Simulation summary

Crystal & Symmetry & Case & Theory & Result & observed \\
\hline
Mg$_{3}$Cu$_{3}$S$_{4}$Te$_{2}$ & P3m1 & - & r²SCAN & minimum optical phonon frequency ω$_{min}$ at the Γ point (imaginary modes negative) 18.02 cm⁻¹ & - \\
Ag$_{2}$MgHgF$_{6}$ & R-3 & - & GGA-PBEsol & minimum optical phonon frequency ω$_{min}$ at the Γ point (imaginary modes negative) 29.80 cm⁻¹ & - \\
Mo$_{3}$WN$_{4}$ & P-6m2 & ε = +1.6% along [11-20], all other strain components zero & PET-OMat-S (machine-learned potential) & minimum optical phonon frequency ω$_{min}$ at the Γ point (imaginary modes negative) 122.4 cm⁻¹ & - \\
LiSn$_{2}$I$_{5}$ & C2 & -1% [100] uniaxial strain & GGA-PBEsol & minimum optical phonon frequency ω$_{min}$ at the Γ point (imaginary modes negative) 26.88 cm⁻¹; relative permittivity ε$_{r}$ (electronic contribution, averaged over directions) 8.330; n$_{avg}$ (long-wavelength limit, mean over directions) 2.886 & - \\
Ru$_{2}$Pt$_{3}$Ag & P4/mmm & - & HSE06 & minimum optical phonon frequency ω$_{min}$ at the Γ point (imaginary modes negative) 60.67 cm⁻¹ & - \\
Hg$_{2}$Zn$_{2}$SSe$_{3}$ & R3m & - & MACE-MPA-0 (machine-learned potential) & minimum optical phonon frequency ω$_{min}$ at the Γ point (imaginary modes negative) 18.14 cm⁻¹ & - \\
TiMoInC & P-6m2 & - & PET-OMAD-S (machine-learned potential) & minimum optical phonon frequency ω$_{min}$ at the Γ point (imaginary modes negative) 67.48 cm⁻¹ & - \\
LaYRu$_{2}$Co$_{2}$B$_{4}$ & C222 & +0.75% [100] uniaxial strain & GGA-PBEsol & minimum optical phonon frequency ω$_{min}$ at the Γ point (imaginary modes negative) 115.7 cm⁻¹ & - \\
HfSnSi$_{2}$CGe$_{3}$ & Cm & - & MACE-MPA-0 (machine-learned potential) & minimum optical phonon frequency ω$_{min}$ at the Γ point (imaginary modes negative) 38.78 cm⁻¹ & - \\
HgGeF$_{6}$ & R-3 & - & PET-MAD-S 1.6 (machine-learned potential) & minimum optical phonon frequency ω$_{min}$ at the Γ point (imaginary modes negative) 96.92 cm⁻¹ & - \\
SrNi$_{2}$Si$_{2}$N & I4/mmm & ε = +3% along [100], all other strain components zero & GGA-PBEsol & minimum optical phonon frequency ω$_{min}$ at the Γ point (imaginary modes negative) 126.4 cm⁻¹ & - \\
Ga$_{2}$Te$_{5}$ & I4/m & +2.25% [100] uniaxial strain & MACE-MPA-0 (machine-learned potential) & minimum optical phonon frequency ω$_{min}$ at the Γ point (imaginary modes negative) 52.86 cm⁻¹ & - \\
As2O3 & P31c & - & r²SCAN & minimum optical phonon frequency ω$_{min}$ at the Γ point (imaginary modes negative) 51.07 cm⁻¹ & - \\
ZrP$_{2}$O$_{6}$F$_{2}$ & P-3m1 & biaxially strained by +1% in the (0001) plane & rVV10 & minimum optical phonon frequency ω$_{min}$ at the Γ point (imaginary modes negative) 41.69 cm⁻¹ & - \\
zinc blende AlN & - & +1.5% [111] uniaxial strain & GGA-PBEsol & minimum optical phonon frequency ω$_{min}$ at the Γ point (imaginary modes negative) 633.4 cm⁻¹; average κ$_{L}$ at room temperature 263.8 W/(m K); κ$_{L}$ (⊥ c, 300 K) 267.0 W/(m K); c-axis lattice thermal conductivity at room temperature 257.3 W/(m K); mean phonon thermal conductivity κ$_{ph}$ at room temperature, excluding phonon-isotope scattering 264.2 W/(m K) & AlN (P63mc): thermal conductivity 2.5 W/(cm K) (single crystal, 300 K, grown by sublimation); unstrained AlN (P63mc): thermal conductivity 285 W/(m K) (300 K); unstrained AlN (wurtzite, P63mc): thermal conductivity 260 W/(m K) \\
rock salt PbSe & Fm-3m & shear strain of +1.8% between the [001] and [110] directions & r²SCAN & minimum optical phonon frequency ω$_{min}$ at the Γ point (imaginary modes negative) 20.59 cm⁻¹ & - \\
CdZn$_{5}$SSe$_{5}$ & Cm & - & GGA-PBEsol & minimum optical phonon frequency ω$_{min}$ at the Γ point (imaginary modes negative) 38.02 cm⁻¹ & - \\
Si2Ge3C & Imm2 & -0.5% biaxial strain in the (001) plane & HSE06 & minimum optical phonon frequency ω$_{min}$ at the Γ point (imaginary modes negative) 103.9 cm⁻¹ & - \\
Ag2Rh5 & I4/mmm & +3% uniaxial strain along [001], other dimensions held & GGA-PBEsol & minimum optical phonon frequency ω$_{min}$ at the Γ point (imaginary modes negative) 60.78 cm⁻¹ & - \\
Ni$_{3}$In & Pm-3m & +1.2% [001] uniaxial strain & GGA-PBEsol & minimum optical phonon frequency ω$_{min}$ at the Γ point (imaginary modes negative) 129.5 cm⁻¹ & - \\
Ga$_{2}$AsSb & Pmm2 & - & r²SCAN & minimum optical phonon frequency ω$_{min}$ at the Γ point (imaginary modes negative) 49.14 cm⁻¹; average κ$_{L}$ at room temperature 18.81 W/(m K); mean phonon thermal conductivity κ$_{ph}$ at room temperature, excluding phonon-isotope scattering 19.16 W/(m K) & - \\
CdHg3S4 & R3m & at 0.5 GPa & PET-MAD-S 1.6 (machine-learned potential) & minimum optical phonon frequency ω$_{min}$ at the Γ point (imaginary modes negative) 17.25 cm⁻¹ & - \\
CaBi2HfO6 & R3 & -3.6% biaxial strain in the (0001) plane, other dimensions held & MACE-MPA-0 (machine-learned potential) & minimum optical phonon frequency ω$_{min}$ at the Γ point (imaginary modes negative) 92.57 cm⁻¹ & - \\
In$_{7}$PAs$_{6}$ & R3m & at a pressure of 8 GPa & r²SCAN & minimum optical phonon frequency ω$_{min}$ at the Γ point (imaginary modes negative) 23.98 cm⁻¹ & - \\
In$_{5}$N$_{2}$As$_{3}$ & Imm2 & - & GGA-PBEsol & minimum optical phonon frequency ω$_{min}$ at the Γ point (imaginary modes negative) 42.50 cm⁻¹ & - \\
P$_{4}$Se$_{3}$ & Pnma & - & PET-OMat-S+D3(BJ) (machine-learned potential) & minimum optical phonon frequency ω$_{min}$ at the Γ point (imaginary modes negative) 26.44 cm⁻¹ & - \\
Zn3Ge & Pm-3m & - & PET-OMAD-S (machine-learned potential) & minimum optical phonon frequency ω$_{min}$ at the Γ point (imaginary modes negative) 74.98 cm⁻¹ & - \\
Ta$_{2}$TiV$_{2}$N$_{5}$ & P3m1 & - & GGA-PBEsol & minimum optical phonon frequency ω$_{min}$ at the Γ point (imaginary modes negative) 90.15 cm⁻¹; 300 K lattice-scattering resistivity in the basal plane 22.22 μΩ cm; e-ph resistivity at room temperature (I ∥ c) 277.8 μΩ cm; e-ph coupling constant 0.253; electronic mean free path at room temperature 12.86 nm & - \\
LiZrSe$_{2}$ & P-3m1 & ε = +1.5% along [0001], all other strain components zero & HSEsol & minimum optical phonon frequency ω$_{min}$ at the Γ point (imaginary modes negative) 147.3 cm⁻¹ & - \\
AsInO$_{3}$ & Pna2$_{1}$ & - & MACE-MPA-0 (machine-learned potential) & minimum optical phonon frequency ω$_{min}$ at the Γ point (imaginary modes negative) 66.62 cm⁻¹ & - \\
B$_{5}$Al$_{3}$P$_{5}$As$_{3}$ & P3m1 & - & PET-OMAD-S (machine-learned potential) & minimum optical phonon frequency ω$_{min}$ at the Γ point (imaginary modes negative) 45.14 cm⁻¹ & - \\
Rb$_{2}$Li$_{2}$MgZnSe$_{4}$ & C222 & - & r²SCAN+D3(BJ)-ATM & minimum optical phonon frequency ω$_{min}$ at the Γ point (imaginary modes negative) 62.68 cm⁻¹; relative permittivity ε$_{r}$ (electronic contribution, averaged over directions) 4.232; n$_{avg}$ (long-wavelength limit, mean over directions) 2.057 & - \\